Simulation summary

At the PBEsol level, NiSi (Pmmn, No. 59) (P = 12 GPa) shows a lowest optical phonon at the zone centre (negative if imaginary) of 187.8 cm⁻¹.
At the PBE level, a sheet of BP shows a lowest optical phonon at the zone centre (negative if imaginary) of 289.3 cm⁻¹.
According to PET-OMAD-S+D3(BJ) (machine-learned potential), CuAu-ordered InGaSb2 (+2% (001) biaxial strain, out-of-plane dimension fixed) has a lowest optical phonon at the zone centre (negative if imaginary) of 44.18 cm⁻¹.
According to MACE-MPA-0 (machine-learned potential), Ag2CuIn (I-4m2) has a lowest optical phonon at the zone centre (negative if imaginary) of 80.64 cm⁻¹.
At the PBEsol level, BaPbHf2O6 (Pmm2, No. 25) (ε_[001] = +0.8%, uniaxial) shows a lowest optical phonon at the zone centre (negative if imaginary) of 36.24 cm⁻¹, a mean electronic relative permittivity of 5.315 and a long-wavelength refractive index (mean over directions) of 2.305.
According to Stillinger-Weber (force field), an ultrathin sheet of MoWS4 has a lowest optical phonon at the zone centre (negative if imaginary) of 141.7 cm⁻¹.
At the optB86b-vdW level, CaF2-type CoSi2 shows a lowest optical phonon at the zone centre (negative if imaginary) of 329.1 cm⁻¹.
According to PBE, TaNb3P4 (Pm, No. 6) has a lowest optical phonon at the zone centre (negative if imaginary) of 71.21 cm⁻¹.
At the PBEsol level, AgAuTe (Cmcm, No. 63) (ε_[001] = -4.5%, uniaxial) shows a lowest optical phonon at the zone centre (negative if imaginary) of 17.06 cm⁻¹.
According to PBEsol, Rb4GaVF12 (P-3m1) (+1.5% uniaxial strain along [0001]) has a lowest optical phonon at the zone centre (negative if imaginary) of 33.17 cm⁻¹.
According to PET-MAD-S 1.6 (machine-learned potential), Cd2SeTe (R-3m, No. 166) has a lowest optical phonon at the zone centre (negative if imaginary) of 36.27 cm⁻¹.
At the PBEsol level, MgZnO2 (I-42d, No. 122) (+1% (100) biaxial strain, out-of-plane dimension fixed) shows a lowest optical phonon at the zone centre (negative if imaginary) of 148.2 cm⁻¹, a mean electronic relative permittivity of 3.796 and a long-wavelength refractive index (mean over directions) of 1.948.